## monoclinic indium gallium aluminum nitride InGaAl4N6 in Cm
PBE results
formation energy: -0.95 eV/atom

## tetragonal hafnium titanate (HfTiO$_{4}$) in I$\bar{4}$m2, #119, +3% [001] uniaxial strain
MACE-MPA-0 (machine-learned potential) results
total energy per atom referenced to zero strain: 4.688 meV per atom
uniaxial stress σ (positive in tension): 3.804 GPa

## trigonal NbWS$_{3}$Te in P3m1, #156, (0001) plane strained biaxially by -3%
PBE+D3(BJ) results
DOS within ~0.2 eV of E$_{F}$: 0.309 states/eV per atom
total energy per atom referenced to zero strain: 20.52 meV per atom
average in-plane normal stress (+ tensile, − compressive): -6.648 GPa

## orthorhombic Mn$_{3}$AuZn$_{2}$ in Cmmm, #65, -1.6% [001] uniaxial strain
MACE-MPA-0 (machine-learned potential) results
volume per atom: 14.7 Å³ per atom

## cubic Fe$_{2}$RuPb in Fm$\bar{3}$m, #225
r2SCAN results
DOS within ~0.2 eV of E$_{F}$: 0.887 states/eV per atom
avg. Fermi velocity v$_{F}$: 3.479 10⁵ m/s
electron spin polarization in an energy window around E$_{F}$: -55.40 %
highest spin moment of any atom: 2.728 μ_B

## cubic RuGe in P2$_{1}$3, #198, in the RuSi lattice
MACE-MPA-0 (machine-learned potential) results
Hill-averaged shear modulus G$_{H}$: 143.5 GPa
aggregate Young's modulus Y (VRH): 377.1 GPa
C$_{11}$: 497.0 GPa
C$_{12}$: 257.6 GPa
C$_{44}$: 162.0 GPa

## tetragonal HS in P4$_{1}$2$_{1}$2, #92
rev-vdW-DF2 results
CBM effective mass: 1.54 mₑ

## orthorhombic Pb$_{2}$HfTiS$_{6}$ in Pmm2, #25
PBE results
remark: doubtful
CBM effective mass: 0.71 mₑ

## TiSeTe, sheet
PBEsol results
remark: doubtful
WF: 4.84 eV

## cubic perovskite lead metastannate in Pm$\bar{3}$m, #221
PBEsol results
Hill-averaged shear modulus G$_{H}$: 87.47 GPa
aggregate Young's modulus Y (VRH): 223.0 GPa
C$_{11}$: 296.8 GPa
C$_{12}$: 98.74 GPa
C$_{44}$: 80.51 GPa

## NaZnAs in P4/nmm, +1.5% biaxial strain in the (001) plane
LDA results
remark: without LO-TO splitting
highest optical phonon frequency at Γ: 242 cm⁻¹

## trigonal TiTaNb$_{2}$N$_{4}$ in P3m1, #156, (0001) plane strained biaxially by -3%
r2SCAN results
volume per atom: 9.9 Å³ per atom

## trigonal PbGeCSe in P3m1, #156
PBE results
remark: doubtful: it includes the strain energy of another functional's geometry
formation energy: 0.38 eV/atom

## monoclinic ScGa$_{2}$N$_{3}$ in Cm, #8
PET-MAD-S 1.6 (machine-learned potential) results
Hill-averaged shear modulus G$_{H}$: 72.44 GPa
aggregate Young's modulus Y (VRH): 189.7 GPa
ν$_{H}$: 0.309
longitudinal acoustic velocity (polycrystalline average): 7.194 km/s
polycrystalline shear wave velocity: 3.780 km/s
θ$_{D}$ from the mean sound velocity: 544.3 K

## trigonal GaBBi$_{2}$ in P3m1, #156
r2SCAN results
DOS within ~0.2 eV of E$_{F}$: 0.191 states/eV per atom
avg. Fermi velocity v$_{F}$: 4.254 10⁵ m/s

## cuprite (dicopper oxide), +2.4% (110) biaxial strain, out-of-plane dimension fixed
MACE-MPA-0 (machine-learned potential) results
remark: without LO-TO splitting
highest optical phonon frequency at Γ: 547 cm⁻¹
measured: unstrained Cu2O (Pn-3m): highest zone-centre phonon 79 meV (Γ4- (Γ15-) mode)